Within DFT (PBE), HfO9Pb3TiZr (P3m1) is found to have a computed smallest direct gap of 2.844 eV. Within AM05, the strontium titanium tin oxide Sr2TiSnO6 (P4/mmm) is found to have a computed smallest direct gap of 3.049 eV.